Computed values

compound, symmetry, system, theory, remark, maximum zone-center phonon frequency (no LO-TO splitting) [cm-1]
WO2, Fm-3m, -0.5% biaxial strain in the (001) plane, HSE06 hybrid DFT, without LO-TO splitting, 578
CuSi, Immm, -, HSE06 hybrid DFT, without LO-TO splitting, 427
CdHg₃Te₄, Amm2, "[001], [100] shear strain component = +1.8%", Stillinger-Weber (force field), without LO-TO splitting, 192
NbMoSSe₃, P3m1, -, rVV10, without LO-TO splitting, 392